When a C atom (bonded to 2 O) of intact adsorbed CO2 on O(2×2)/Ru(0001) surface with hcp-site O at 1/4 ML coverage (coverage 0.99 per nm²) is calculated with PBEsol ΔSCF on r2SCAN+rVV10 geometries, the C 1s binding energy (referenced to the Fermi level, calibrated to one measured line) is 289.03 eV. When a C atom (in C6H18HfN3; bonded to 3 H and N; one of 2 alike) of the adsorbed product of the step O-Hf(NEtMe)3* + NH3 → O-Hf(NH2)(NEtMe)2* + HNEtMe (earlier: Hf(NEtMe)4 binds at O-H and loses NEtMe as HNEtMe) on α-cristobalite SiO2(101) surface with 4.9 single silanol groups per nm² (coverage 0.61 per nm²) is calculated with HSE06 ΔSCF on r2SCAN+rVV10 geometries (remark: its lab check passed, but had no case like this; the product may have lower forms), the C 1s XPS binding energy referred to the vacuum level of the surface before adsorption and calibrated to a single measured peak is 290.77 eV. We ran RPBE ΔSCF on r2SCAN+rVV10 geometries on a C atom (bonded to O and Mo; one of 3 alike) of intact adsorbed Mo(CO)6 on pristine iridium (111) substrate (coverage 0.98 per nm²) (remark: its lab check passed, but had no case like this; at best metastable, as a reacted form is lower) and found that its C 1s binding energy (referenced to the Fermi level, calibrated to one measured line) is 285.49 eV. When a C atom (bonded to 3 H and C; one of 4 alike) of intact adsorbed Zr(NEtMe)4 on clean MgO(100) (coverage 0.71 per nm²) is calculated with HSE06 ΔSCF on r2SCAN+rVV10 geometries (remark: its lab check passed, but had no case like this), the C 1s XPS binding energy referred to the vacuum level of the surface before adsorption and calibrated to a single measured peak is 289.28 eV.